Computed values

An O atom (neighbours Ga at 1.88 Å (which has 5 O), Zn at 2.00 Å (5 O), In at 2.10 Å (5 O), In at 2.17 Å (5 O)) in a-InGaZnO4 (quenched structure 1, no defects, broadening of 1 eV, energy axis shifted so the ZnO peak matches experiment) was studied in LAK with a full core hole on r2SCAN geometries (remark: not checked against measurements; a learned potential made the glass), where its peak cross-section of the O K-edge absorption (1st of 3 peaks) equals 0.65 Mb, its peak cross-section of the O K-edge absorption (2nd of 3 peaks) equals 1.02 Mb and its peak cross-section of the O K-edge absorption (3rd of 3 peaks) equals 1.02 Mb.